r2SCAN meta-GGA predicts that Co diffusion along the Σ5 (310)[001] symmetric tilt grain boundary in fcc Ir (remark: this method missed its lab check) has a solute segregation energy from the preferred site in bulk iridium (negative for binding) of -0.12 eV.